LAK predicts that Ca1 Fe1 O6 Sn1 Sr1 (F-43m) has a R(589 nm) of 11.21 %, an optical constant n at 589 nm of 1.751, a 589 nm extinction coefficient of 0.566, an optical constant n at 193 nm of 2.167 and a 193 nm extinction coefficient of 0.575.

r2SCAN predicts that NiTi austenite has a R(589 nm) of 32.96 %, a 589 nm extinction coefficient of 1.234 and an optical constant n at 193 nm of 0.708.

PBEsol gives Nb5 V3 (P4/mmm) (on the lattice of V3Mo5) (remark: doubtful: two programs disagree under PBEsol) a R(589 nm) of 62.78 %, an optical constant n at 589 nm of 2.986 and a 589 nm extinction coefficient of 4.025.

rev-vdW-DF2 gives F2 O2 Te1 (P4/mmm) a R(589 nm) of 7.124 %, an optical constant n at 589 nm of 1.674, a 589 nm extinction coefficient of 0.244, an optical constant n at 193 nm of 2.118 and a 193 nm extinction coefficient of 0.556.

PBEsol gives Ag4 Mg5 Tl1 (P4/mmm) (+3% biaxial strain in the (001) plane) a R(589 nm) of 83.32 %, an optical constant n at 589 nm of 1.028, a 589 nm extinction coefficient of 4.533, an optical constant n at 193 nm of 0.555 and a 193 nm extinction coefficient of 1.326.

PBEsol gives Al3 Gd3 Ge2 Ni1 (P-62m) a R(589 nm) of 52.45 %, an optical constant n at 589 nm of 3.738, a 589 nm extinction coefficient of 2.999, an optical constant n at 193 nm of 1.199 and a 193 nm extinction coefficient of 2.228.

r2SCAN gives Ag1 Cl6 Mn1 Sn1 Tl1 (R3) (on the lattice of TlAgMnSnBr6) a R(589 nm) of 11.83 %, an optical constant n at 589 nm of 2.049, a 589 nm extinction coefficient of 0.000, an optical constant n at 193 nm of 1.908 and a 193 nm extinction coefficient of 1.224.

rMS-RPBEl predicts that Hg1 Pb3 Te4 (P4/mmm) (at 8 GPa) has a R(589 nm) of 68.77 %, a 589 nm extinction coefficient of 5.120, an optical constant n at 193 nm of 1.376 and a 193 nm extinction coefficient of 1.729.